1. O$_6$Pb$_2$SnTi [Fm-3m], at a pressure of 4.5 GPa: DFT (r2SCAN) CBM effective mass 0.30 m_0
2. Pb2GeSiO8 [C2/m]: mBJ CBM effective mass 0.16 m_0